Simulation summary

gallium(II) sulfide (#194) (structure type β-GaS, tensile axis ∥ [0001], other σ_ij = 0) was studied in r2SCAN+rVV10 (remark: the structure may change to another form before the highest stress), where its gap between the layers (at 4.4% tensile strain) equals 3.515 Å, its gap between the layers (at 5% tensile strain) equals 3.564 Å, its gap between the layers (at 5.6% tensile strain) equals 3.610 Å, its gap between the layers (at 6.2% tensile strain) equals 3.658 Å, its gap between the layers (at 6.7% tensile strain) equals 3.694 Å and its gap between the layers (at 7.5% tensile strain) equals 3.753 Å.